crystal, symmetry, case, expt., functional, remark, result
tetragonal BaTiO3, -, -, "band gap = 3.3 eV (perovskite, approximate)", GW (G0W0@PBE), -, calculated band gap 3.30 eV
Cd3 S1 Te2, Cm, at 1 GPa, -, Stillinger-Weber (force field), -, volume 30.1 Å³ per atom
Cd3 Mg2 Se1 Te4, Cm, on the lattice of Mg2Zn3SeTe4, -, vdW-DF-cx, -, directional harmonic mean hole mass ⟨1/m_h*⟩⁻¹ 0.298 m0
NbMoS2Se2, P-6m2, "+3% biaxial strain in the (0001) plane, other dimensions held", -, GFN1-xTB (tight binding), -, calculated band gap 0.00 eV
ilmenite-type ZnGeO3, R-3, -, -, r2SCAN, -, bulk modulus B_0 195 GPa
CaF2-type CoSi2, -, -2% biaxial strain in the (001) plane, -, PBEsol, -, density of states N(E) averaged over approximately E_F ± 0.2 eV 0.338 states/eV per atom; avg. Fermi velocity v_F 7.460 10⁵ m/s; energy relative to the unstrained structure 7.283 meV/atom; average in-plane stress (tensile positive) -4.626 GPa
Ag3 As1 Ca3 P2, P3, -, -, LDA, doubtful: it includes the strain energy of another functional's geometry, ΔE relative to the P-62m ordered structure (67% unlike pairs) 1.704 meV/atom
Zr5Al2C3, R-3m, -0.5% biaxial strain in the (0001) plane, -, LDA, -, calculated band gap 0.00 eV